Simulation summary

Task: estimate the DFT (r2SCAN) result for NaLu2AuO4 [P-3m1].
Answer: mass density 9.21 g cm⁻³, energy relative to the most stable decomposition products 47 meV atom⁻¹ and cohesive energy (E_coh) 5.80 eV/atom

Task: estimate the DFT (r2SCAN) result for Cs1 Mo1 O4 Rb1 [No. 156].
Answer: mass density 4.04 g cm⁻³, energy relative to the most stable decomposition products 9 meV atom⁻¹ and cohesive energy (E_coh) 4.91 eV/atom

Task: estimate the r2SCAN+rVV10 result for Ge1 Hf2 Te2 [No. 160].
Answer: mass density 8.60 g cm⁻³, cohesive energy (E_coh) 5.31 eV/atom and electronic density of states at the Fermi level N(EF) 0.238 per eV per atom

Q: What does DFT (r2SCAN) give for Mg2 Si1 Zn3 [No. 194]?
A: The mass density is 4.64 g cm⁻³, the cohesive energy (E_coh) is 2.11 eV/atom and the electronic density of states at the Fermi level N(EF) is 0.30 per eV per atom.

Experiment gives Nb3Al (Pm-3n) a density of 7.272 g/cm³ (X-ray).
Task: estimate the DFT (r2SCAN) result for Cr3Si-type triniobium aluminide.
Answer: mass density 7.30 g cm⁻³, energy relative to the most stable decomposition products 37 meV atom⁻¹ and electronic density of states at the Fermi level N(EF) 1.66 per eV per atom

Experimentally, Y2O2S (P-3m1) has a density of 4.86 g/cm³.
Q: What does DFT (r2SCAN) give for Y₂O₂S (yttrium oxysulphide) [No. 194]?
A: The mass density is 4.86 g cm⁻³, the energy relative to the most stable decomposition products is 12 meV atom⁻¹ and the cohesive energy (E_coh) is 6.88 eV/atom.

Q: What does DFT (r2SCAN) give for CsBO(OH)2 [Cmm2]?
A: The mass density is 3.20 g cm⁻³ and the cohesive energy (E_coh) is 4.71 eV/atom.

When HgS (F-43m) is measured, the density is 7.712 g/cm³ (metacinnabar, X-ray) and the cohesive energy is 95 kcal/mol (four-coordinate structure).
Task: estimate the DFT (r2SCAN) result for β-mercuric sulfide.
Answer: mass density 7.42 g cm⁻³, energy relative to the most stable decomposition products 31 meV atom⁻¹ and cohesive energy (E_coh) 1.92 eV/atom

Task: estimate the r2SCAN+rVV10 result for Na4CuAgSb2 [C2/m].
Answer: mass density 4.25 g cm⁻³, energy relative to the most stable decomposition products 18 meV atom⁻¹ and cohesive energy (E_coh) 2.56 eV/atom

Q: What does r2SCAN+rVV10 give for Au3 Bi2 Cs3 [No. 166]?
A: The mass density is 7.95 g cm⁻³ and the cohesive energy (E_coh) is 2.81 eV/atom.

Task: estimate the DFT (r2SCAN) result for O3 Pb1 Tl1 [No. 161].
Answer: mass density 10.05 g cm⁻³, cohesive energy (E_coh) 3.54 eV/atom and electronic density of states at the Fermi level N(EF) 0.304 per eV per atom

Task: estimate the DFT (r2SCAN) result for C1 In2 Pb5 Zr2 [No. 166].
Answer: mass density 9.65 g cm⁻³, cohesive energy (E_coh) 4.09 eV/atom and electronic density of states at the Fermi level N(EF) 0.397 per eV per atom